Calculated properties

SnPO₄F in Pnma by HSE06 hybrid DFT → calculated least direct gap 4.98 eV, calculated band gap with spin-orbit coupling 4.97 eV